Computed values

gaseous Ta(OMe)5, name: pentamethoxotantalum by r2SCAN-D4//ωB97X-D3(BJ) (remark: not checked against measurements) -> vertical ionization energy 8.74 eV, adiabatic ionization energy 8.05 eV
gaseous GeClI2, name: chlorodiiodogermyl radical by PBE0-D3(BJ)//ωB97X-D3(BJ) (remark: not checked against measurements) -> vertical ionization energy 8.60 eV, adiabatic ionization energy 7.88 eV, adiabatic electron affinity 3.69 eV
gaseous Mo(iPrCp), name: (isopropylcyclopentadienyl)molybdenum by PBE0-D3(BJ)//ωB97X-D3(BJ) -> vertical ionization energy 5.92 eV
gaseous ZnCl2(OMe2), name: dichloro(dimethyl ether)zinc by PBE0-D3(BJ)//ωB97X-D3(BJ) (remark: not checked against measurements) -> vertical ionization energy 10.31 eV, adiabatic ionization energy 9.91 eV, adiabatic electron affinity (the anion is in loosely held pieces) 0.71 eV, anion vertical detachment energy (the anion is in loosely held pieces) 2.61 eV